monoclinic GeSe3Si [C2/m] | optB86b-vdW | energy of formation -0.29 eV per atom
tetragonal BDy5S4 [I4/m] | r2SCAN | energy of formation -1.99 eV per atom
RbAgTe [P63/mmc] | r2SCAN+rVV10 | energy of formation -0.75 eV per atom
monoclinic bismuth dioxide [C2/c] | r2SCAN+rVV10 | energy of formation -1.18 eV per atom
KCu2NbSe4 [Ama2] | r2SCANh | energy of formation -0.91 eV per atom
Zr3SiO [Cmcm] | r2SCAN | energy of formation -1.64 eV per atom
CsHPO3F [P-1] | r2SCAN | energy of formation -2.29 eV per atom
CrB-type niobium monoboride | r2SCAN | energy of formation -0.86 eV per atom
orthorhombic Fe3Ga4Sc2 [Cmc21], ISPIN = 1 | r2SCAN | energy of formation -0.13 eV per atom
orthorhombic CN2Ti3 [Immm] | r2SCAN | energy of formation -1.66 eV per atom
tetragonal Cu2ScSi2 [I4/mmm] | r2SCAN | energy of formation -0.53 eV per atom
tetragonal AsCuGa2S2 [I-4m2] | r2SCAN | energy of formation -0.59 eV per atom